Computed values

We ran PBEsol on rhombohedral Ca2Ni6SiC (R-3m) and found that its calculated bandgap is 0.00 eV.
When rhombohedral ZrMoCN (R3m) (at p = 6 GPa) is calculated with r2SCAN, the atomic volume is 11.1 Å³ per atom.
When orthorhombic Y4As3Bi (Cmmm) (at the lattice parameters of Y4Sb3Bi) is calculated with HSE06, the near-Fermi-level density of states (DOS, window half-width ≈ 0.2 eV) is 0.041 states/eV per atom.
When tetragonal TeBr4 (tellurium tetrabromide) (I4_1/amd) is calculated with PET-MAD-S 1.6+D3(BJ) (machine-learned potential), the atomic volume is 34.0 Å³ per atom.
When monoclinic SO3 (sulphur trioxide) (P2_1/c) is calculated with HSE06+D3(BJ), the calculated bandgap is 7.50 eV.
When WZnAl2 (I-4m2) is calculated with HSE06 (remark: doubtful: it includes the strain energy of another functional's geometry), the heat of formation is -0.12 eV atom⁻¹.
We ran r2SCAN on orthorhombic Sr2Co2CuO5 (Amm2) (at the lattice parameters of Ca2Co2CuO5) and found that its average nearest-neighbor distance is 2.003 Å and its Sr-site bond length averaged over the 8 nearest neighbours is 2.513 Å.
When monoclinic ordered HfGe0.5Si0.5O4 (P2/m) is calculated with r2SCAN, the harmonic mean of the directional hole effective masses is 1.701 m₀.